Simulation summary

N–Ir pair (neutral atoms, isolated), most stable electronic state found by scalar-relativistic r2SCAN → highest occupied molecular orbital (HOMO) energy at r = 1.1 Å -5.30 eV, highest occupied molecular orbital (HOMO) energy at r = 1.2 Å -5.61 eV, highest occupied molecular orbital (HOMO) energy at r = 1.3 Å -5.85 eV, highest occupied molecular orbital (HOMO) energy at r = 1.4 Å -6.02 eV, highest occupied molecular orbital (HOMO) energy at r = 1.5 Å -6.13 eV
an isolated pair of neutral Zn and Xe atoms, lowest electronic state found by scalar-relativistic r2SCAN → highest occupied molecular orbital (HOMO) energy at r = 3.5 Å -5.97 eV, highest occupied molecular orbital (HOMO) energy at r = 3.75 Å -6.08 eV
Mn–Bi pair (neutral atoms, isolated), most stable electronic state found by scalar-relativistic r2SCAN → highest occupied molecular orbital (HOMO) energy at r = 0.8 Å -4.55 eV, highest occupied molecular orbital (HOMO) energy at r = 0.9 Å -4.89 eV, highest occupied molecular orbital (HOMO) energy at r = 1 Å -5.48 eV, highest occupied molecular orbital (HOMO) energy at r = 1.1 Å -5.28 eV, highest occupied molecular orbital (HOMO) energy at r = 1.2 Å -5.29 eV, highest occupied molecular orbital (HOMO) energy at r = 1.3 Å -4.67 eV
C–Rh pair (neutral atoms, isolated), most stable electronic state found by scalar-relativistic r2SCAN → highest occupied molecular orbital (HOMO) energy at r = 1 Å -3.92 eV, highest occupied molecular orbital (HOMO) energy at r = 1.1 Å -4.13 eV, highest occupied molecular orbital (HOMO) energy at r = 1.2 Å -4.33 eV, highest occupied molecular orbital (HOMO) energy at r = 1.3 Å -4.52 eV, highest occupied molecular orbital (HOMO) energy at r = 1.4 Å -4.67 eV
B–Pd pair (neutral atoms, isolated), most stable electronic state found by scalar-relativistic r2SCAN → highest occupied molecular orbital (HOMO) energy at r = 0.9 Å -3.92 eV, highest occupied molecular orbital (HOMO) energy at r = 1 Å -4.04 eV, highest occupied molecular orbital (HOMO) energy at r = 1.1 Å -4.17 eV, highest occupied molecular orbital (HOMO) energy at r = 1.2 Å -4.31 eV, highest occupied molecular orbital (HOMO) energy at r = 1.3 Å -4.43 eV, highest occupied molecular orbital (HOMO) energy at r = 1.4 Å -4.53 eV
F–S pair (neutral atoms, isolated), most stable electronic state found by scalar-relativistic r2SCAN → highest occupied molecular orbital (HOMO) energy at r = 0.8 Å -3.55 eV, highest occupied molecular orbital (HOMO) energy at r = 0.9 Å -3.60 eV, highest occupied molecular orbital (HOMO) energy at r = 1 Å -3.83 eV, highest occupied molecular orbital (HOMO) energy at r = 1.1 Å -4.17 eV, highest occupied molecular orbital (HOMO) energy at r = 1.2 Å -4.58 eV, highest occupied molecular orbital (HOMO) energy at r = 1.3 Å -5.00 eV
Ne–Ti pair (neutral atoms, isolated), most stable electronic state found by scalar-relativistic r2SCAN → highest occupied molecular orbital (HOMO) energy at r = 0.9 Å -3.71 eV, highest occupied molecular orbital (HOMO) energy at r = 1 Å -3.61 eV, highest occupied molecular orbital (HOMO) energy at r = 1.1 Å -3.56 eV, highest occupied molecular orbital (HOMO) energy at r = 1.2 Å -3.50 eV, highest occupied molecular orbital (HOMO) energy at r = 1.3 Å -3.46 eV, highest occupied molecular orbital (HOMO) energy at r = 1.4 Å -3.31 eV
Ge–In pair (neutral atoms, isolated), most stable electronic state found by scalar-relativistic r2SCAN → highest occupied molecular orbital (HOMO) energy at r = 2.4 Å -4.83 eV